Simulation summary

When Bi substituting for Sb (site 1 of 3) in Al2AsSb (space group Cm) (1 in 8) is calculated with r²SCAN, the substitution energy E_sub is 0.6 eV.
When Mg substituting for Sc in ScRh3B4 (space group P63/m) (1 in 4) is calculated with MS0 (remark: doubtful: it includes the strain energy of another functional's geometry), the substitution energy E_sub is 2.1 eV.
We ran HSE on the point defect Mg(Sr) in BaSrRhGe (space group R3m) (1 in 7) and found that its substitution energy E_sub is 0.6 eV.
When In substituting for Sn in HgSnAs2 (space group I-42d) (1 in 8) is calculated with DFT-LDA (remark: doubtful: it includes the strain energy of another functional's geometry), the substitution energy E_sub is 0.1 eV.
We ran DFT-LDA on the point defect Pb(Ga) in CoGaSn (space group F4̄3m) (1 in 8) (remark: doubtful: it includes the strain energy of another functional's geometry) and found that its substitution energy E_sub is 1.2 eV.
We ran r²SCAN on the point defect Au(Hg) (4-fold site) in Rb₅Hg₁₉ (space group I4/m) (1 in 19) and found that its substitution energy E_sub is 0.0 eV.
We ran GGA-PBEsol on the point defect Cd(In) (site 1 of 3) in In₃Ga₃P₂Sb₄ (space group Cm) (1 in 9) and found that its substitution energy E_sub is 0.3 eV.
We ran rVV10 on the point defect Se(Te) (next to 3 Sb) in BiSb₂Te₃ (space group P3̄m1) (1 in 24) and found that its substitution energy E_sub is -0.1 eV.
When Ba substituting for Sr in SrTaNO2 (space group I4cm) (1 in 8) is calculated with r²SCAN, the substitution energy E_sub is 0.4 eV.
When the point defect Ti(Sb) in Na₂ScSbTe₄ (space group P2/m) (1 in 4) is calculated with DFT-LDA (remark: doubtful: it includes the strain energy of another functional's geometry), the substitution energy E_sub is -1.0 eV.
We ran r²SCAN+SOC on the point defect I(Se) in Y₃Sb₂Se (space group P3̄m1) (1 in 4) (remark: doubtful: it includes the strain energy of another functional's geometry) and found that its substitution energy E_sub is 2.3 eV.
When the point defect Mo(Pd) (site 1 of 4) in Pd₂₀Te₇ (space group R3̄) (1 in 20) is calculated with r²SCAN+SOC (remark: doubtful: it includes the strain energy of another functional's geometry), the substitution energy E_sub is 1.7 eV.